Computed values

Task: estimate the r2SCAN+U+rVV10 result for tetragonal Cs2TiI5 (I4mm).
Answer: field gradient Vzz (Cs) -1.56 ×10²¹ V/m², field gradient's asymmetry (Cs) 0.78, quadrupole coupling size (Cs) 0.130 MHz, highest NQR line (Cs) 0.026 MHz, field gradient Vzz (Ti) 11.3 ×10²¹ V/m² and field gradient's asymmetry (Ti) 0.00

Task: estimate the r²SCAN result for rhombohedral Ca4Th3PuN8 (R-3m).
Answer: hole mass (in the ab plane) 0.56 m_e and hole mass (along c) 2.8 m_e

Task: estimate the r2SCAN+rVV10 result for C11H14ClNO2 (P21).
Answer: mean Bader basin volume (C) 9.2 Å³, mean Bader basin volume (H) 6.1 Å³, mean Bader basin volume (O) 16.0 Å³, mean Bader basin volume (N) 14.1 Å³ and mean Bader basin volume (Cl) 29.8 Å³

Q: What does r2SCAN+rVV10 give for monoclinic C6H6MnN4S2 (P2_1/c)?
A: The formation energy is -0.05 eV per atom.

Q: What does r²SCAN give for TiCuZn6 (P4/mmm)?
A: The site moments (Ti) is 0.24 μB.

Task: estimate the HSE result for orthorhombic NaCoF3 (Cmcm).
Answer: calculated band gap 5.00 eV

Q: What does r²SCAN give for hexagonal LaZr5 (P-6m2)?
A: The nearest neighbours (Zr–Zr) is 3.14 Å and the nearest neighbours (La–La) is 3.29 Å.

Task: estimate the r²SCAN result for tetragonal Sr5Mg4In (P4/mmm).
Answer: shear modulus 13.9 GPa, Young's modulus 34.5 GPa, Poisson ratio 0.24, density 2.99 g/cm³, hydrostatic bulk modulus 22.3 GPa and universal anisotropy index 2.2